Simulation summary

Task: estimate the r²SCAN result for an O atom (bonded to 1 In and 3 Ga; 2.50 Å from the defect) at an O vacancy holding one H (charge -1; as H on metal; the missing O was bonded to 1 In and 2 Ga; nearest metals Ga at 1.9 Å, Ga at 2.0 Å, In at 2.2 Å, In at 3.1 Å and Ga at 3.2 Å) in indium gallium oxide (amorphous, 1 In per 1 Ga) (remark: not checked against measurements; a learned potential made the glass; it may ionize in a larger cell; metals trap two of the electrons, and in HSE06 such forms are almost never as stable as charge +1; without the cell's charged background, about 0.2 eV higher per unit of positive charge; with the core hole its sign may differ).
Answer: initial-state O 1s core-level binding energy shift relative to the O average in the defect-free film 0.32 eV and initial-state O 1s core-level binding energy shift relative to the same atom in the defect-free structure 0.23 eV

Task: estimate the r²SCAN result for an O atom (bonded to 2 In and 1 Zn; 3.52 Å from the defect) at an O vacancy (charge +2; the missing O was bonded to 1 In and 3 Zn; nearest metals Zn at 2.2 Å, In at 2.3 Å, Zn at 2.5 Å, Zn at 2.5 Å and Zn at 3.4 Å) in amorphous In-Ga-Zn oxide (In:Ga:Zn = 3:1:2) (remark: not checked against measurements; a learned potential made the glass; without the cell's charged background, about 0.2 eV higher per unit of positive charge; with the core hole its sign may differ).
Answer: initial-state O 1s core-level binding energy shift relative to the O average in the defect-free film 0.18 eV and initial-state O 1s core-level binding energy shift relative to the same atom in the defect-free structure 0.06 eV

Task: estimate the r²SCAN result for an O atom (bonded to 3 In and 1 Zn; 3.23 Å from the defect) at an O vacancy (charge 0; the missing O was bonded to 1 In and 3 Zn; nearest metals Zn at 1.5 Å, Zn at 1.6 Å, In at 2.0 Å, Zn at 3.1 Å and Ga at 3.6 Å) in amorphous In-Ga-Zn oxide (In:Ga:Zn = 2:1:2) (remark: not checked against measurements; a learned potential made the glass; with the core hole its sign may differ).
Answer: initial-state O 1s core-level binding energy shift relative to the O average in the defect-free film -0.12 eV and initial-state O 1s core-level binding energy shift relative to the same atom in the defect-free structure 0.02 eV

Q: What does r²SCAN give for an O atom (bonded to 1 In, 2 Ga and 1 Zn; 2.81 Å from the defect) at an O vacancy (charge 0; the missing O was bonded to 3 In; nearest metals In at 1.9 Å, In at 2.0 Å, In at 2.1 Å, Zn at 2.9 Å and Ga at 3.4 Å) in a-InGaZnO4 obtained at a quenching rate of 3 K ps⁻¹ (remark: not checked against measurements; a learned potential made the glass; with the core hole its sign may differ)?
A: The initial-state O 1s core-level binding energy shift relative to the O average in the defect-free film is 0.28 eV and the initial-state O 1s core-level binding energy shift relative to the same atom in the defect-free structure is 0.20 eV.

Q: What does r²SCAN give for an O atom (of a hydroxyl; neighbours Zn at 1.94 Å (which has 4 O), Zn at 2.03 Å (3 O), Zn at 2.10 Å (4 O); H at 0.984 Å; 0.98 Å from the defect) at interstitial H (charge -1; as a hydroxyl; nearest metals Zn at 2.6 Å, Zn at 2.6 Å, Zn at 2.6 Å, Zn at 2.7 Å and Zn at 2.7 Å) in amorphous Ga-Zn oxide (Ga:Zn = 2:1) (remark: not checked against measurements; a learned potential made the glass; metals trap two of the electrons, and in HSE06 such forms are almost never as stable as charge +1; includes a lasting rearrangement of the glass; without the cell's charged background, about 0.2 eV higher per unit of positive charge; with the core hole its sign may differ)?
A: The initial-state O 1s core-level binding energy shift relative to the O average in the defect-free film is 0.11 eV and the initial-state O 1s core-level binding energy shift relative to the same atom in the defect-free structure is 0.03 eV.

Task: estimate the r²SCAN result for an O atom (bonded to 2 In and 1 Ga; 3.11 Å from the defect) at interstitial H (charge +1; as a hydroxyl; nearest metals In at 2.7 Å, In at 2.7 Å, In at 2.8 Å, In at 3.2 Å and Ga at 3.4 Å) in amorphous 2:1:1 indium-gallium-zinc oxide (remark: not checked against measurements; a learned potential made the glass; without the cell's charged background, about 0.2 eV higher per unit of positive charge; with the core hole its sign may differ).
Answer: initial-state O 1s core-level binding energy shift relative to the O average in the defect-free film 0.11 eV and initial-state O 1s core-level binding energy shift relative to the same atom in the defect-free structure 0.10 eV

Q: What does r²SCAN give for an O atom (of a hydroxyl; neighbours In at 2.13 Å (which has 6 O), In at 2.25 Å (6 O), In at 2.34 Å (6 O); H at 1.008 Å; 1.01 Å from the defect) at interstitial H (charge +1; as a hydroxyl; nearest metals Zn at 2.2 Å, In at 2.6 Å, In at 2.7 Å, In at 2.8 Å and In at 2.9 Å) in amorphous In-Ga-Zn oxide (In:Ga:Zn = 10:1:1) (remark: not checked against measurements; a learned potential made the glass; without the cell's charged background, about 0.2 eV higher per unit of positive charge; with the core hole its sign may differ)?
A: The initial-state O 1s core-level binding energy shift relative to the O average in the defect-free film is 0.94 eV and the initial-state O 1s core-level binding energy shift relative to the same atom in the defect-free structure is 1.17 eV.

Task: estimate the r²SCAN result for an O atom (bonded to 1 In and 2 Ga; 3.28 Å from the defect) at interstitial H (charge -1; as H on metal; nearest metals Ga at 1.6 Å, Ga at 2.4 Å, Zn at 2.4 Å, Ga at 2.8 Å and Zn at 2.9 Å) in amorphous 1:3:2 indium-gallium-zinc oxide (remark: not checked against measurements; a learned potential made the glass; usually not the lowest form at this charge; includes a lasting rearrangement of the glass; without the cell's charged background, about 0.2 eV higher per unit of positive charge; with the core hole its sign may differ).
Answer: initial-state O 1s core-level binding energy shift relative to the O average in the defect-free film -0.58 eV and initial-state O 1s core-level binding energy shift relative to the same atom in the defect-free structure -0.05 eV